Calculated properties

Formula & Space group & Functional & Remark & Result \\
\hline
Co2SnPb3 & Fmm2 & DFT-LDA & - & bulk modulus 101 GPa \\
MoPd & Pmma & DFT (PBEsol) & - & bulk modulus 259 GPa \\
FePdCu$_2$ & P4mm & r2SCAN meta-GGA & - & cell volume per atom 12.6 Å3/atom \\
SrMg$_4$S$_2$O$_3$ & Cm & DFT-LDA & doubtful: it includes the strain energy of another functional's geometry & E$_{form}$ -2.34 eV atom⁻¹ \\
Zr6Ti4CuAg & I4/mmm & DFT (PBEsol) & - & density of electronic states g(E) within roughly 0.4 eV on either side of the Fermi level 1.132 states/eV per atom \\
Ni$_4$Mg$_3$In$_5$ & P-43m & PET-OMat-S (machine-learned potential) & without LO-TO splitting & maximum zone-center phonon frequency (no LO-TO splitting) 235 cm^-1 \\
Pb$_2$Ge$_3$ & C2/m & optB86b-vdW & - & density of electronic states g(E) within roughly 0.2 eV on either side of the Fermi level 0.172 states/eV per atom \\
CaThBr$_6$ & C2/m & HSE06+D3(BJ) & - & hole effective mass m$_h$* harmonically averaged over directions 1.727 m_e; G$_{VRH}$ 10.09 GPa; Young's modulus (Voigt–Reuss–Hill average) 25.78 GPa; largest normal-mode wavenumber at the simulation cell's Brillouin-zone center 228.5 cm^-1; ν$_{VRH}$ 0.277 \\